Simulation summary

r2SCAN+rVV10 predicts that amorphous Ta74Hf20Ti6 oxide (remark: a learned potential made the glass) has a mass density of 7.513 g/cm^3, a tensile modulus of 98.662 GPa, an average cation coordination of 5.732, a mean bond distance of 1.984 Å and a formation energy of -3.163 eV/atom. r2SCAN+rVV10 predicts that melt-quenched amorphous Zr$_{0.51}$Al$_{0.3}$Y$_{0.19}$O$_x$ (remark: a learned potential made the glass; this method failed its lab check; its conductivities tend to be low) has an AF thermal conductivity at 300 K of 1.01 W/m-K and a thermal diffusivity at 300 K of 0.411 mm²/s.